AcVGe₃(101̄0) surface (space group P6₃/mmc)
functional: DFT (PBEsol)
E_vac − EF: 3.74 eV

V9GaSn2 (space group P-3c1), (0001) surface
functional: r2SCAN meta-GGA
E_vac − EF: 3.98 eV